Calculated properties

rhombohedral Bi2Se3 (space group R-3m), Si on Bi's site by r2SCAN+rVV10 => shortest Si–Se bond length, q = +1 2.30 angstrom, distance of the Si atom from the lattice site, charge +1 0.72 angstrom